Calculated properties

4H-SiC, (Mg_{Si}–V_{C}) defect complex, 4H polytype, charge +1, spin 1/2, on the hexagonal site of Si and the quasi-cubic site of C, about C1 symmetry, nucleus: C with 4 Si at 1.88 to 1.89 Å, 2.91 Å from the atom with the most spin, the highest in isotropic coupling's size of 3 such by r2SCAN on HSE06 geometries → net unpaired spin inside the atomic Voronoi polyhedron 0.055 electrons
α-quartz SiO2 (P3221), Ga on Si's site next to N on O's site, charge 0, spin 1, about C1 symmetry, nucleus: Si with 3 O at 1.59 Å and 1 N at 1.77 Å, 1.77 Å from the atom with the most spin by PBEsol on HSE06 geometries → net unpaired spin inside the atomic Voronoi polyhedron 0.010 electrons
diamond cubic Si (Fd-3m), interstitial Tc, charge -1, spin 1, about Td symmetry, nucleus: Si with 4 Si at 2.35 to 2.38 Å and 1 Tc at 2.72 Å, 2.72 Å from the atom with the most spin, mean of 6 alike by HSE06 hybrid DFT (remark: sensitive to the k-mesh) → net unpaired spin inside the atomic Voronoi polyhedron 0.001 electrons, s-orbital spin population in the atom's PAW sphere -0.003 electrons, p-projected spin magnetization within the atom's PAW sphere -0.014 electrons, d contribution to the site's PAW-sphere spin magnetisation 0.008 electrons
baddeleyite-type HfO2, Fe_{Hf}, charge 0, spin 2, about C1 symmetry, nucleus: Hf with 7 O at 2.04 to 2.23 Å, 3.13 Å from the atom with the most spin by HSE06 hybrid DFT (remark: the ground state is unsure) → net unpaired spin inside the atomic Voronoi polyhedron 0.002 electrons
β-Si3N4, (C_{Si}–C_{Si}) defect complex, charge -1, spin 1/2, about C1 symmetry, nucleus: Si with 4 N at 1.63 to 1.80 Å, 2.98 Å from the atom with the most spin by r2SCAN on HSE06 geometries (remark: this charge is never the stable one) → net unpaired spin inside the atomic Voronoi polyhedron 0.014 electrons